Simulation summary

| formula | space group | theory | result |
|---|---|---|---|
| CsRb(SH)(SeH) | P21/m | r2SCAN+rVV10 | formation energy per atom -0.9 eV/atom |
| HfNb3O6 | R-3 | PBEsol | crystallographic density D_x 6.68 g/cm3; formation energy with respect to competing phases -6 meV per atom |